Simulation summary

| Formula | Space group | System | Theory | Extinction ratio of the wire-grid polariser at a wavelength of 273 nm [dB] | TM transmittance of the wire-grid polarizer at 273 nm [%] |
|---|---|---|---|---|---|
| NiSb2O6 (nickel antimonate) | P4_2/mnm, no. 136 | gap: own, wavelength: 273, period: 110, width: 33, height: 165 | Meep, on r²SCAN+U | 8.4 | 72 |